PtAu3 (space group C2/m), +2.4% biaxial strain in the (001) plane, other dimensions held
functional: DFT (r2SCAN)
lowest q = 0 optical phonon frequency ν_opt (minus sign if imaginary): 48.36 cm⁻¹